Q: What does DFT-LDA give for CoAg2Cu [P4/mmm]?
A: The volume is 13.3 Å³/atom.

Task: estimate the MACE-MPA-0 (machine-learned potential) result for MnFe2Sn [P4/mmm] (remark: doubtful: it relaxed to a cell whose proportions differ from the given one's by over 8%).
Answer: volume 13.6 Å³/atom

Q: What does GGA-PBEsol give for Ti7Mn2 [C2/m, monoclinic] (biaxially strained by +0.8% in the (001) plane)?
A: The volume is 15.0 Å³/atom.

Task: estimate the MACE-MPA-0 (machine-learned potential) result for FePt2Ni [P4/mmm, tetragonal] (-0.5% axial strain in the [100] direction).
Answer: volume 13.8 Å³/atom